Computed values

[PBEsol] zinc-blende niobium mononitride (remark: doubtful: it includes the strain energy of another functional's geometry): E − E(WC-type) = 494.7 meV/atom
[LDA] TiSiP2I2 [Pm], at 0.5 GPa: calculated band gap = 0.00 eV
[PBEsol] Ge2C [P3m1], 6 GPa: density of states N(E) averaged over approximately E_F ± 0.4 eV = 0.145 states/eV per atom
[PET-MAD-S 1.6 (machine-learned potential)] CdZnS2 [P3m1], -1% biaxial strain in the (0001) plane: average volume per atom = 22.1 Å^3/atom
[PBEsol] LiLaCdAs2 [Pmmm]: enthalpy of formation = -0.77 eV per atom
[LDA] In3As2Sb [I-4m2]: lowest zone-centre optic mode frequency (negative when imaginary) = 40.96 cm^-1
[r2SCAN] lanthana [P6/mmm], +2% biaxial strain in (0001), no Poisson relaxation: energy relative to the unstrained structure = 9.863 meV/atom, average in-plane stress (σ_xx + σ_yy)/2 (tensile > 0) = 3.619 GPa
[PBE+D3(BJ)] W3MoS2Se6 [P3m1], -3% uniaxial strain along [1-100], other dimensions held: energy relative to the unstrained structure = 12.35 meV/atom, uniaxial normal stress (compression negative) = -6.974 GPa